When the (010) surface of K2AgAuS2 (C2/m) (6.3 Å film) is calculated with HSE, the calculated bandgap energy is 3.1 eV.
We ran r²SCAN on a (110) slab of NiAlP (roughly 12 angstroms thick, using the ordered phase's crystallographic axes) and found that its DOS within ~0.2 eV of EF is 0.179 states/eV per atom.
When a (010)-oriented surface of Cd₂HgSeTe₂ (Cmc2₁, #36) (3.9 Å thick layer) is calculated with HSE12, the calculated bandgap energy is 2.5 eV.
When a (100)-oriented surface of VRh₂Pt (Ama2, #40) (6.5 Å thick layer) is calculated with MS1, the work function Φ is 5.2 eV.
When In substituting for Sb (site 2 of 3) in GeSb3Se6 (P1) (1 in 9) is calculated with rVV10 (remark: doubtful: the cells may differ in a second way, such as a distortion that only some of them made, so their differences needn't come from the stated change), the DOS within ~0.4 eV of EF is 0.321 states/eV per atom.
When a neutral O vacancy in Sr2CuO2Cl2 (I4/mmm) (35-atom cell, from the pure elements) is calculated with GGA-PBEsol, the defect formation energy is 2.7 eV.
We ran GGA-PBEsol on a (001)-oriented surface of ZrF₄ (zirconium(IV) fluoride) (P2₁/c, #14) (3.8 Å thick layer) and found that its surface energy σ is 0.5 J m-2.
We ran r2SCAN+D3(BJ) on an atomically thin sheet of UO₂F₂ (uranium difluoride dioxide) (R-3m, #166) (1 layer thick) and found that its energy of cleavage is 0.2 J m-2.
We ran r²SCAN on Ca₂Zn₇Ga (P-4m2, #115) and found that its DOS within ~0.4 eV of EF is 0.406 states/eV per atom.
We ran HSE on V8O (P42/mnm) and found that its DOS within ~0.4 eV of EF is 0.616 states/eV per atom.
We ran vdW-DF3-opt1 on a (110)-oriented surface of RbKAuAs (Ama2, #40) (9.7 Å thick layer) and found that its valence band maximum below the vacuum level is 2.0 eV.
When a (110)-oriented surface of TiAgAl₂ (P4mm, #99) (6.3 Å thick layer) is calculated with r2SCAN+SOC (remark: doubtful: it includes the strain energy of another functional's geometry), the surface energy σ is 1.3 J m-2.